{"formula": "Pd3Fe", "sg": "No. 166", "xc": "PBEsol+DMFT", "largest lasting moment of a d shell in the paramagnet [μB]": 2.949, "largest instantaneous moment of a d shell [μB]": 3.076}